DFT results

## Hf3W3C4Si2 in P3m1, trigonal, Hf-site Nb (Nb_{Hf}) (site 2 of 3), 11.1% Nb substitution
DFT (r2SCAN) results
remark: doubtful: the cells may differ in a second way, such as a distortion that only some of them made, so their differences needn't come from the stated change
a-axis length: 3.212 Å
⟨dNN⟩ (dopant site, 3-fold coordination): 2.322 Å
volume change per atom: -0.095 %

## Pb2Ta15O32 in R-3, rhombohedral
MACE-MPA-0 (machine-learned potential) results
remark: doubtful: the cell is unstable against strain in DFT
incompressibility: 120 GPa

## TaVMo, (100)-oriented slab, approximately 8 Å thick, indexed in the unit cell of the ordered structure
vdW-DF-cx results
work function φ: 4.08 eV

## AgCo4MnTe2Se6 in R3m, rhombohedral
DFT (r2SCAN) results
formation energy: -0.34 eV atom⁻¹

## Mg4Zn4S7Se in P3m1, trigonal, Zn-site Bi (Bi_{Zn}) (site 4 of 4), on 1 of 12 sublattice sites
r²SCAN+D4 results
net magnetic moment of the simulation cell (spin only): 1 Bohr magnetons
largest single-site spin moment (m_max): 0.320 Bohr magnetons

## Ga4N3As in Cm, monoclinic, (010)-oriented surface, film thickness 8.4 Å
hybrid DFT (HSE06) results
remark: doubtful: it includes the strain energy of another functional's geometry
surface formation energy: 0.50 J/m2

## ordered Hf0.25Ti0.75N in I4/mmm, tetragonal, N-site B (B_{N}) (next to 1 Hf and 5 Ti), on 1 of 16 sublattice sites
DFT (PBEsol) results
electronic density of states near the Fermi level (within about 0.4 eV): 0.389 states/eV per atom

## MoPt4 in I4/m, tetragonal
MEAM (force field) results
G_Hill: 66.59 GPa
Hill-averaged Young's modulus: 184.6 GPa
C11: 362.6 GPa
C12: 233.8 GPa
C13: 230.4 GPa
C33: 327.1 GPa

## Ag2MnSnS4 in I-42m, tetragonal, Sn-site Pb (Pb_{Sn}), on 1 of 4 sublattice sites
DFT (r2SCAN) results
ΔE_sub: 0.98 eV

## Ni2AgAl3 in P3m1, Cu substituting for Ni (6-fold site), 1 in 8
MS-PBEl results
electronic density of states near the Fermi level (within about 0.4 eV): 0.477 states/eV per atom

## Ag5Cu3 in I4mm, tetragonal, (100)-oriented surface, film thickness 7.9 Å
WC results
remark: doubtful
electronic density of states near the Fermi level (within about 0.2 eV): 0.355 states/eV per atom

## Hf3SnN2 in P63/mmc, hexagonal, neutral Sn antisite on the Hf site (Sn_{Hf}) (6-fold site), 36 atoms/cell
r²SCAN+SOC results
electronic density of states near the Fermi level (within about 0.4 eV): 0.271 states/eV per atom

## antifluorite Mg2C, (111)-oriented surface, film thickness 12.5 Å
SCAN results
valence band maximum below the vacuum level: 3.05 eV

## Cd3Hg2S2Te3 in R3m, rhombohedral, (11-20)-oriented surface, film thickness 8.8 Å
r²SCAN+D3(BJ) results
valence band maximum below the vacuum level: 5.53 eV

## ordered Sn0.0625Ge0.6875Si0.25 in P1, triclinic, neutral missing Ge atom (V_{Ge}) (site 7 of 11), 32-atom cell, μi = μi(pure element)
hybrid DFT (HSE06) results
remark: doubtful: it includes the strain energy of another functional's geometry
defect formation enthalpy ΔHf: 3.09 eV

## Mg2Zn4Se4TeS in Cm
DFT (r2SCAN) results
crystal density: 4.483 g/cm3
average nearest-neighbor distance: 2.445 Å
a-axis length: 7.092 Å
lattice constant b: 12.29 Å
lattice constant c: 7.088 Å
β angle of the conventional unit cell: 109.5 degrees

## TaSe2 in Cmce, orthorhombic
HSEsol+SOC results
electronic density of states near the Fermi level (within about 0.4 eV): 0.490 states/eV per atom

## CdHg4S2Se3 in I-4m2, tetragonal
Stillinger-Weber (force field) results
remark: without LO-TO splitting
ω_max(Γ): 362 cm-1

## BaRuIrGe2 in I-4m2, neutral Ru vacancy, 25-atom cell
v2-sregTM results
electronic density of states near the Fermi level (within about 0.4 eV): 0.440 states/eV per atom

## TaW7 in P-4m2, neutral H interstitial, 32-atom cell
DFT (r2SCAN) results
maximum host-atom displacement: 0.067 Å

## LiHoSe2 in R-3m, rhombohedral, (11-20)-oriented surface, film thickness 4.0 Å
PET-OMat-S+D3(BJ) (machine-learned potential) results
surface formation energy: 0.82 J/m2

## MgZrAl, (10-10)-oriented slab, ~14 Å thick, indexed on the ordered crystal's axes, outermost Al replaced by Ga
HISS results
work function φ: 3.96 eV

## VWSi4 in P4/mmm, (101) surface, 8.8 Å film
DFT (r2SCAN) results
electronic density of states near the Fermi level (within about 0.2 eV): 0.563 states/eV per atom

## Ag2Cd4InGaSe8 in Amm2
hybrid DFT (HSE06) results
calculated energy band gap: 1.30 eV

## NaLi3Ti4Ir4Sn4 in P-43m, cubic
DFT (PBEsol) results
average volume per atom: 15.5 A^3/atom

## SnGe5 in P21/m, monoclinic, (010)-oriented surface, 8.2 Å thick hydrogen-passivated film
r²SCAN+rVV10 results
calculated energy band gap: 1.11 eV

## Pt2Ni in I4/mmm, tetragonal
DFT (r2SCAN) results
average volume per atom: 13.9 A^3/atom

## A15 Mo3Ge, Ge-site Ni (Ni_{Ge}), on 1 of 8 sublattice sites
SevenNet-l3i5 (machine-learned potential) results
ΔE_sub: 0.89 eV

## Cu2ZnSnS4 in I-4, tetragonal, Cu-site Hf (Hf_{Cu}) (site 1 of 2), on 1 of 8 sublattice sites
r²SCAN-L results
remark: doubtful: it includes the strain energy of another functional's geometry
ΔE_sub: -0.03 eV

## Pt4Ag5 in I4/mmm, tetragonal, (100)-oriented surface, film thickness 8.5 Å
TM results
electronic density of states near the Fermi level (within about 0.2 eV): 0.722 states/eV per atom

## hexagonal NbB2, Nb-site Ga (Ga_{Nb}), 4.17% Ga substitution
DFT (r2SCAN) results
electronic density of states near the Fermi level (within about 0.4 eV): 0.327 states/eV per atom

## KSrRhH6 in F-43m
hybrid DFT (HSE06) results
a-axis length: 7.743 Å
crystal density: 3.372 g/cm3
average nearest-neighbor distance: 1.902 Å
smallest interatomic separation: 1.659 Å